Computed values

OFR2 gives orthorhombic Ti3Pd2PtGe2Si [#38] a density of states within about 0.2 eV of the Fermi energy of 0.524 states/eV per atom.